Simulation summary

Experiment gives GeS2 (amorphous, glass) an optical gap of 3.2 eV (approximate).
Task: estimate the WC result for GeS2 (germanium disulfide) (Fdd2, orthorhombic).
Answer: calculated widest gap in the density of states around EF 2.296 eV and calculated gap between the highest occupied and lowest unoccupied levels 2.296 eV

Task: estimate the DFT-PBEsol result for Sc3RhGaAl2Ge2 (Amm2, orthorhombic).
Answer: density of states N(E) averaged over approximately EF ± 0.4 eV 0.349 states/eV per atom, Voigt–Reuss–Hill shear modulus 78.52 GPa, polycrystalline Young's modulus (Hill) 191.2 GPa, polycrystalline Poisson's ratio ν (Hill average) 0.218, longitudinal wave velocity of the polycrystalline aggregate 6.283 km s⁻¹ and vt (polycrystal) 3.775 km s⁻¹

Task: estimate the DFT-PBEsol result for RbInS2 (R-3m, rhombohedral).
Answer: electron effective mass m* 0.20 m0

Task: estimate the r2SCAN+rVV10 result for Sc8GeAs5 (I-4).
Answer: density of states N(E) averaged over approximately EF ± 0.4 eV 0.849 states/eV per atom

Q: What does rev-vdW-DF2 give for a sheet of HfZrS2Se2 (C2/m, monoclinic) (5 layers thick)?
A: The E_vac − E_VBM is 6.05 eV.

Task: estimate the DFT-PBEsol result for Cu8LiZn5 (C2/m, monoclinic).
Answer: enthalpy of formation -0.09 eV/atom

Q: What does DFT (r2SCAN) give for Ta5Mo4 (P-3m1, trigonal)?
A: The lattice parameter a is 4.564 Å and the unit-cell edge length c is 8.376 Å.

Q: What does hybrid DFT (HSE06) give for a (001) film of MgZr (thickness ≈ 10 Å, indexed as {100} in the underlying cubic cell)?
A: The calculated band gap Eg is 0.00 eV.